Computed values

Calculations on ZnTe in R-3m with r²SCAN+rVV10 yield an EFG tensor eigenvalue V$_{zz}$ for Zn of 1.28 ×10²¹ V/m², an EFG asymmetry parameter η at the Zn site of 0.00, a magnitude of the Zn quadrupole coupling constant of 3.76 MHz, a highest NQR transition frequency for Zn of 1.13 MHz, an EFG tensor eigenvalue V$_{zz}$ for Te of 0.26 ×10²¹ V/m² and an EFG asymmetry parameter η at the Te site of 0.00.
With DFT (r2SCAN), we obtain for ZrTaMnRu in P4mm an EFG tensor eigenvalue V$_{zz}$ for Zr of -1.01 ×10²¹ V/m², an EFG asymmetry parameter η at the Zr site of 0.00, a magnitude of the Zr quadrupole coupling constant of 4.32 MHz, a highest NQR transition frequency for Zr of 1.30 MHz, an EFG tensor eigenvalue V$_{zz}$ for Ta of -0.59 ×10²¹ V/m² and an EFG asymmetry parameter η at the Ta site of 0.00.
Calculations on Ca$_{4}$ScMg$_{5}$ in P4/mmm, No. 123 with DFT (r2SCAN) yield an EFG tensor eigenvalue V$_{zz}$ for Sc of 1.75 ×10²¹ V/m², an EFG asymmetry parameter η at the Sc site of 0.00, a magnitude of the Sc quadrupole coupling constant of 9.32 MHz and a highest NQR transition frequency for Sc of 2.00 MHz.
With DFT (r2SCAN), we obtain for Ti$_{2}$NbZnN in P4/mmm, No. 123 an EFG tensor eigenvalue V$_{zz}$ for N of 1.37 ×10²¹ V/m², an EFG asymmetry parameter η at the N site of 0.00, a magnitude of the N quadrupole coupling constant of 0.678 MHz and a highest NQR transition frequency for N of 0.509 MHz.
Calculations on Zr$_{3}$Ag$_{2}$Zn in P4/mmm, No. 123 with DFT (r2SCAN) yield an EFG tensor eigenvalue V$_{zz}$ for Ag of -1.39 ×10²¹ V/m², an EFG asymmetry parameter η at the Ag site of 0.00, an EFG tensor eigenvalue V$_{zz}$ for Zn of -0.21 ×10²¹ V/m², an EFG asymmetry parameter η at the Zn site of 0.00, a magnitude of the Zn quadrupole coupling constant of 0.611 MHz and a highest NQR transition frequency for Zn of 0.183 MHz.
Calculations on BiBO in Pca2$_{1}$, No. 29 with DFT (r2SCAN) yield an EFG tensor eigenvalue V$_{zz}$ for Bi of -21.4 ×10²¹ V/m², an EFG asymmetry parameter η at the Bi site of 0.32, a magnitude of the Bi quadrupole coupling constant of 218 MHz and a highest NQR transition frequency for Bi of 36.0 MHz.
Calculations on RaSr$_{2}$As$_{2}$ in P$\bar{3}$m1, No. 164 with r²SCAN+rVV10 yield an EFG tensor eigenvalue V$_{zz}$ for As of 1.90 ×10²¹ V/m², an EFG asymmetry parameter η at the As site of 0.00, a magnitude of the As quadrupole coupling constant of 14.3 MHz and a highest NQR transition frequency for As of 7.15 MHz.
With DFT (r2SCAN), we obtain for Zr$_{3}$CoIr in C2/m, No. 12 an EFG tensor eigenvalue V$_{zz}$ for Co of 4.66 ×10²¹ V/m², an EFG asymmetry parameter η at the Co site of 0.27, a magnitude of the Co quadrupole coupling constant of 47.4 MHz and a highest NQR transition frequency for Co of 10.1 MHz.
With DFT (r2SCAN), we obtain for SrAg$_{2}$SiSe$_{2}$S$_{2}$ in C2, No. 5 an EFG tensor eigenvalue V$_{zz}$ for Ag of -11.6 ×10²¹ V/m², an EFG asymmetry parameter η at the Ag site of 0.88, an EFG tensor eigenvalue V$_{zz}$ for Sr of -3.44 ×10²¹ V/m², an EFG asymmetry parameter η at the Sr site of 0.21, a magnitude of the Sr quadrupole coupling constant of 25.3 MHz and a highest NQR transition frequency for Sr of 4.21 MHz.
Calculations on LiSi$_{2}$N$_{3}$ in Cmc2$_{1}$, No. 36 with DFT (r2SCAN) yield an EFG tensor eigenvalue V$_{zz}$ for Li of -0.125 ×10²¹ V/m², an EFG asymmetry parameter η at the Li site of 0.98, a magnitude of the Li quadrupole coupling constant of 0.121 MHz, a highest NQR transition frequency for Li of 0.070 MHz, an EFG tensor eigenvalue V$_{zz}$ for Si of -3.25 ×10²¹ V/m² and an EFG asymmetry parameter η at the Si site of 0.11.
With r²SCAN+rVV10, we obtain for La$_{4}$BiSb$_{2}$N$_{2}$ in C2/m, No. 12 an EFG tensor eigenvalue V$_{zz}$ for Bi of 123 ×10²¹ V/m², an EFG asymmetry parameter η at the Bi site of 0.25, a magnitude of the Bi quadrupole coupling constant of 1250 MHz, a highest NQR transition frequency for Bi of 207 MHz, an EFG tensor eigenvalue V$_{zz}$ for Sb of -19.1 ×10²¹ V/m² and an EFG asymmetry parameter η at the Sb site of 0.50.
Calculations on Rb$_{5}$KF$_{7}$ in Cmcm, No. 63 with DFT (r2SCAN) yield an EFG tensor eigenvalue V$_{zz}$ for K of 4.08 ×10²¹ V/m², an EFG asymmetry parameter η at the K site of 0.95, a magnitude of the K quadrupole coupling constant of 5.95 MHz and a highest NQR transition frequency for K of 3.40 MHz.
With DFT (r2SCAN), we obtain for CaLa$_{5}$Y$_{4}$ in P4/mmm, No. 123 an EFG tensor eigenvalue V$_{zz}$ for Ca of -0.66 ×10²¹ V/m², an EFG asymmetry parameter η at the Ca site of 0.74, a magnitude of the Ca quadrupole coupling constant of 0.654 MHz and a highest NQR transition frequency for Ca of 0.132 MHz.
With DFT (r2SCAN), we obtain for BaPd6Sn4 in P-6m2 an EFG tensor eigenvalue V$_{zz}$ for Ba of -1.72 ×10²¹ V/m², an EFG asymmetry parameter η at the Ba site of 0.00, a magnitude of the Ba quadrupole coupling constant of 9.82 MHz and a highest NQR transition frequency for Ba of 4.91 MHz.
With DFT (r2SCAN), we obtain for AmSeS in P21/c an EFG tensor eigenvalue V$_{zz}$ for Se of 32.7 ×10²¹ V/m², an EFG asymmetry parameter η at the Se site of 0.82, an EFG tensor eigenvalue V$_{zz}$ for S of -2.06 ×10²¹ V/m², an EFG asymmetry parameter η at the S site of 0.34, a magnitude of the S quadrupole coupling constant of 3.45 MHz and a highest NQR transition frequency for S of 1.76 MHz.
Calculations on TaFeNi$_{2}$ in P4/mmm, No. 123 with DFT (r2SCAN) yield an EFG tensor eigenvalue V$_{zz}$ for Ta of 3.27 ×10²¹ V/m², an EFG asymmetry parameter η at the Ta site of 0.00, a magnitude of the Ta quadrupole coupling constant of 250 MHz, a highest NQR transition frequency for Ta of 53.7 MHz, an EFG tensor eigenvalue V$_{zz}$ for Fe of 1.91 ×10²¹ V/m² and an EFG asymmetry parameter η at the Fe site of 0.00.